According to HSE06+D3, Bi4Te4SeS [No. 10] (-2.25% [010] uniaxial strain) has a longest distance from Bi to its first shell of neighbours of 3.058 Å and a mean transverse strain of 0.751 %. At the rev-vdW-DF2 level, Bi2Te3 [No. 12] (at 0.5 GPa) shows a longest distance from Bi to its first shell of neighbours of 3.368 Å and a change in volume of -1.848 %. According to HSE, CsBi4Te6 [No. 12] (+2% (100) biaxial strain) has a longest distance from Bi to its first shell of neighbours of 3.571 Å and a strain normal to the (100) plane of -0.819 %. According to r²SCAN, Pd3Bi2Se2 [C2/m] (+0.75% uniaxial strain along [001]) has a longest distance from Bi to its first shell of neighbours of 3.067 Å and a mean transverse strain of -0.268 %. At the r²SCAN level, Ag2InBi3 [No. 38] (+0.5% (001) biaxial strain) shows a longest distance from Bi to its first shell of neighbours of 3.586 Å. According to r²SCAN, Sc8AsPBi6 [No. 71] (+0.5% (100) biaxial strain) has a longest distance from Bi to its first shell of neighbours of 3.120 Å and a strain normal to the (100) plane of -0.364 %. According to r²SCAN+D3(BJ), Bi2AsSe2 [C2/m] (at 8 GPa) has a longest distance from Bi to its first shell of neighbours of 2.992 Å and a change in volume of -13.41 %. At the r²SCAN level, Sc8BiSbTe6 [No. 42] (+1% [010] uniaxial strain) shows a longest distance from Bi to its first shell of neighbours of 2.979 Å and a mean transverse strain of -0.396 %. At the HSE level, BiO2 [No. 15] (+1.5% (100) biaxial strain) shows a longest distance from Bi to its first shell of neighbours of 2.328 Å and a strain normal to the (100) plane of 1.389 %. According to r²SCAN, Y8C2BiPb3 [No. 38] has a longest distance from Bi to its first shell of neighbours of 3.419 Å. According to r²SCAN, Au6Sn2Bi3Sb [No. 38] (+0.8% [001] uniaxial strain) has a longest distance from Bi to its first shell of neighbours of 3.223 Å and a mean transverse strain of -0.143 %. At the HSE level, Ba2ZnAsBi [No. 11] (-2% (010) biaxial strain) shows a longest distance from Bi to its first shell of neighbours of 2.801 Å and a strain normal to the (010) plane of 1.010 %. At the r²SCAN+D3(BJ) level, BiS2 [No. 12] (-0.8% [001] uniaxial strain) shows a longest distance from Bi to its first shell of neighbours of 3.399 Å and a mean transverse strain of 0.112 %. At the r²SCAN level, BaSrBi4O12 [No. 12] (+1.6% (001) biaxial strain) shows a longest distance from Bi to its first shell of neighbours of 2.151 Å and a strain normal to the (001) plane of -1.788 %. According to r²SCAN, Bi3As5Te6 [Pm] (+2% biaxial strain in the (001) plane) has a longest distance from Bi to its first shell of neighbours of 3.241 Å and a strain normal to the (001) plane of -2.606 %. At the r²SCAN level, BiSbO2Se [Cmmm] (-2.25% biaxial strain in the (001) plane) shows a longest distance from Bi to its first shell of neighbours of 2.348 Å and a strain normal to the (001) plane of 1.187 %. At the HSE level, Ba2Bi2O5 [No. 46] (remark: doubtful: two programs disagree under PBEsol) shows a longest distance from Bi to its first shell of neighbours of 2.662 Å. At the HSE level, Cs2AuBi [Cmcm] shows a longest distance from Bi to its first shell of neighbours of 2.747 Å. According to HSE, Ba2Ca2Zn2AsPBi2 [Cm] (at 3 GPa) has a longest distance from Bi to its first shell of neighbours of 2.740 Å and a change in volume of -6.161 %. According to r²SCAN, Cu3In2Bi [No. 38] (at 10 GPa) has a longest distance from Bi to its first shell of neighbours of 2.938 Å and a change in volume of -11.66 %. According to HSE, KBa2BiO5 [No. 71] (-1.5% (010) biaxial strain) has a longest distance from Bi to its first shell of neighbours of 2.104 Å and a strain normal to the (010) plane of 1.211 %. At the r²SCAN level, CaLa2CoBi [Imma] (+1% biaxial strain in the (001) plane) shows a longest distance from Bi to its first shell of neighbours of 3.803 Å and a strain normal to the (001) plane of -0.609 %. According to r²SCAN, In4P2BiSb [No. 25] (-1% [100] uniaxial strain) has a longest distance from Bi to its first shell of neighbours of 2.855 Å and a mean transverse strain of 0.266 %. At the r²SCAN+D3(BJ) level, SnGeBi4Te8 [Cm] (+1.5% uniaxial strain along [010]) shows a longest distance from Bi to its first shell of neighbours of 3.290 Å and a mean transverse strain of -0.540 %.